At the r²SCAN+rVV10 level, initially bare amorphous HfO2, after adsorbing 7.5 HCl per nm² (1.20 nm² cell) (remark: a rebuilt layer, which a real surface needn't reach; from a provisional projection; one patch of a glass that a learned potential made) shows a mean ICOHP per Cl–Hf bond, added Cl with 1 Hf neighbours of -5.14 eV and a mean ICOBI per Cl–Hf bond, added Cl with 1 Hf neighbors of 0.87.